[DFT-PBEsol] L12 Fe3Ga in No. 221, Cu(Ga), 1 in every 8 substituted: density of states within about 0.4 eV of the Fermi level = 0.772 states/eV per atom, spin polarisation near the Fermi level = -7.38 %, net spin moment of the cell = 54.51 μB, largest spin moment on one atom = 2.330 μB
[r2SCAN+SOC] tetragonal Pt3Al intermetallic in No. 140, W(Pt) (site 1 of 2), 16.7% W-doped: density of states within about 0.4 eV of the Fermi level = 0.766 states/eV per atom
[r2SCAN+D3(BJ)-ATM] tetragonal MgSc2Al9 intermetallic in No. 123, V(Sc)^{0}, supercell of 48 atoms: density of states within about 0.4 eV of the Fermi level = 0.327 states/eV per atom
[GAM] tetragonal LaYCd6 intermetallic in No. 123: density of states within about 0.4 eV of the Fermi level = 0.691 states/eV per atom
[DFT (r2SCAN)] palladium zirconium tungsten selenide PdZrWSe6, W(Se)^{0} (site 3 of 6) in a sheet, supercell of 27 atoms: density of states within about 0.4 eV of the Fermi level = 0.279 states/eV per atom
[hybrid DFT (HSE06)] Ti4NiAgAl6 in Imm2, neutral Al vacancy (site 2 of 6), 24-atom cell: density of states within about 0.4 eV of the Fermi level = 0.400 states/eV per atom, spin polarisation near the Fermi level = -2.42 %, net spin moment of the cell = 4.791 μB, largest spin moment on one atom = 0.950 μB
[DFT (r2SCAN)] orthorhombic iron silicide Fe5Si in No. 65, Sn(Si), 1 in every 6 substituted: density of states within about 0.4 eV of the Fermi level = 0.617 states/eV per atom, spin polarisation near the Fermi level = -25.11 %, net spin moment of the cell = 70.11 μB, largest spin moment on one atom = 2.601 μB
[DFT-PBEsol] Au12In3Sb in Fmm2: density of states within about 0.4 eV of the Fermi level = 0.304 states/eV per atom
[DFT-PBEsol] hexagonal YPd2Sn intermetallic in No. 194, Pd(i)^{0}, supercell of 32 atoms: density of states within about 0.4 eV of the Fermi level = 0.505 states/eV per atom
[DFT-PBEsol] orthorhombic V2P (divanadium phosphide) in No. 62: density of states within about 0.4 eV of the Fermi level = 0.814 states/eV per atom
[SOGGA] orthorhombic barium copper oxide BaCu3O4 in No. 65: density of states within about 0.4 eV of the Fermi level = 0.341 states/eV per atom, spin polarisation near the Fermi level = 3.78 %, largest spin moment on one atom = 0.156 μB
[DFT (r2SCAN)] hexagonal Zr4C2SbAs in No. 187, Zr(As)^{0}, supercell of 32 atoms: density of states within about 0.4 eV of the Fermi level = 0.434 states/eV per atom
[DFT (r2SCAN)] orthorhombic strontium technetium oxide SrTcO3 in No. 74, V(O)^{0} (6-fold site), supercell of 30 atoms: density of states within about 0.4 eV of the Fermi level = 0.535 states/eV per atom
[DFT-PBEsol] tetragonal La2PtPd3Al4 intermetallic in No. 115, Ga(Al) (site 2 of 3), 1 in every 16 substituted: density of states within about 0.4 eV of the Fermi level = 0.731 states/eV per atom
[DFT-PBEsol] tetragonal Ta2Si (ditantalum silicide) in No. 140, Pb(Ta), 1 in every 16 substituted: density of states within about 0.4 eV of the Fermi level = 0.585 states/eV per atom
[DFT-PBEsol] tetragonal Co2Ag5Al intermetallic in No. 99: density of states within about 0.4 eV of the Fermi level = 0.761 states/eV per atom, spin polarisation near the Fermi level = -36.71 %, largest spin moment on one atom = 1.728 μB
[hybrid DFT (HSE06)] nickel copper sulfide NiCuS4, P(S) (site 2 of 2) in a sheet, 1 in every 24 substituted: density of states within about 0.4 eV of the Fermi level = 0.265 states/eV per atom
[DFT (LDA)] monoclinic magnesium scandium bromide MgSc2Br6 in No. 12, Sc(i)^{0}, supercell of 27 atoms: density of states within about 0.4 eV of the Fermi level = 0.521 states/eV per atom
[WC] orthorhombic RuPtCuAl intermetallic in No. 47: density of states within about 0.4 eV of the Fermi level = 0.737 states/eV per atom
[r2SCAN+rVV10] tetragonal FeCo2PdNi4 intermetallic in No. 115, Ge(Ni) (next to 4 Co, 4 Ni and 4 Pd), 1 in every 16 substituted: density of states within about 0.4 eV of the Fermi level = 0.769 states/eV per atom, spin polarisation near the Fermi level = -62.16 %, net spin moment of the cell = 37.76 μB, largest spin moment on one atom = 3.064 μB
[WC] orthorhombic copper cadmium lead telluride Cu2CdPbTe4 in No. 42: density of states within about 0.4 eV of the Fermi level = 0.355 states/eV per atom
[MS-B86bl] ZrPdAs in P31m, Bi substituting for As (next to 3 Pd and 6 Zr), 1 in 9 (remark: doubtful: the average over energy may be far from the value at the Fermi level itself, and can even change the other way): density of states within about 0.4 eV of the Fermi level = 0.582 states/eV per atom
[SG4] tetragonal Au9AgIn2 intermetallic in No. 123, Ag(i)^{0}, supercell of 24 atoms (remark: doubtful): density of states within about 0.4 eV of the Fermi level = 0.305 states/eV per atom
[DFT (r2SCAN)] monoclinic strontium selenide Sr4Se3 in No. 12: density of states within about 0.4 eV of the Fermi level = 0.229 states/eV per atom